Compound  Symmetry  System  Theory  Remark  Result
AgCu₂AsS₄(010) surface  Pmn2₁  -  DFT (r2SCAN)  -  VBM depth below vacuum 5.42 eV
Fe(SeO₃)F  P2₁/c  temperature: 300, mass of: F, mass: 300.0  Boltzmann equation in r2SCAN+U, with F's mass set to 300  without scattering by spins  Tr(κph)/3 at T = 300 K from the phonon Boltzmann equation at the r2SCAN+U level, with one atomic species assigned a different mass 3.18 W/m·K; lattice thermal conductivity along the most conductive direction at 300 K from the Boltzmann transport equation (r2SCAN+U, atomic mass of one element changed) 3.34 W/m·K; r2SCAN+U BTE phonon thermal conductivity κph in the direction of poorest heat conduction at 300 K, with one element's atomic mass changed 2.91 W/m·K; lattice thermal conductivity anisotropy ratio κ_max/κ_min at 300 K (BTE, r2SCAN+U, one element's mass changed) 1.15; mean lattice thermal conductivity κl at 300 K with all elements monoisotopic and one assigned a different mass (Boltzmann transport, r2SCAN with a Hubbard U) 3.19 W/m·K; κ_lat(300 K) along the a axis from the BTE with r2SCAN+U force constants and mass substitution on one element 2.98 W/m·K
Y2CH  R-3m  gap: HSE06, wavelength: 365, period: 100, width: 30, height: 150  Meep, on PBEsol  -  polarization extinction ratio (PER) of the wire grid at 365 nm 22.3 dB; optical transmission through the wire-grid polarizer (WGP) at 365 nm 66 %
SrSi₆N₈  Imm2  -  HSE06, on the structure from r2SCAN, of the electrons alone, at long wavelengths  -  HSE06 refractive index 2.046; HSE06-calculated refractive-index anisotropy Δn 0.051